Computed values

1. Cs2Pb2STe2 (C2/m): r²SCAN computed band gap 1.14 eV
2. ordered Sn0.5Ge0.5 (P21): HSE computed band gap 0.43 eV